OsMoTa2 (Fm-3m, No. 225) by DFT (PBE) => bulk modulus K 266 GPa